{"compound": "bismuth orthosilicate", "space_group": "I-43d, #220", "method": "an optimally tuned hybrid (PBE-based)", "optimally tuned α_SR [%]": 27.5, "spatial spread of the Wannier orbital on which the hybrid functional is tuned [Å²]": 0.98}
{"compound": "silver monoiodide", "space_group": "P6₃mc, #186", "method": "an optimally tuned hybrid (PBE-based)", "optimally tuned α_SR [%]": 39.8, "spatial spread of the Wannier orbital on which the hybrid functional is tuned [Å²]": 2.49}
{"compound": "Ag₄TeSe₅", "space_group": "P1, #1", "method": "an optimally tuned hybrid (PBE-based)", "optimally tuned α_SR [%]": 27.2, "spatial spread of the Wannier orbital on which the hybrid functional is tuned [Å²]": 2.42}
{"compound": "sphalerite-type cadmium(II) selenide", "method": "an optimally tuned hybrid (PBE-based)", "optimally tuned α_SR [%]": 31.9, "spatial spread of the Wannier orbital on which the hybrid functional is tuned [Å²]": 2.90}